Calculated properties

Si(001)–SiO2 interface model 3, O atom (bonded to 2 Si at 1.60 Å with an angle of 156°; 3.2 Å from the defect's centre; 4.6 Å into the amorphous SiO2 from the other interface) at an O dangling bond (backed by one Si) with Cl in place of the O (charge 0; 5.5 Å into the amorphous SiO2 from the interface) in a stack by r2SCAN ΔSCF on HSE06 geometries (remark: atoms' shifts narrowly missed their lab check; one small model of the interface) -> ΔBE (O 1s, same atom, with defect minus without) -0.38 eV
hydroxylated monoclinic HfO2 (001) facet with 7.6 μ-OH groups per nm², O atom (bonded to H and C; donating an H bond to O) of intact adsorbed acetylacetone (enol), 0.95 nm⁻² coverage by HSE06 ΔSCF on r2SCAN+rVV10 geometries (remark: not checked against measurements; at best metastable, as a reacted form is lower) -> ΔEB O 1s vs. gas-phase Hacac O bonded to H and C -0.67 eV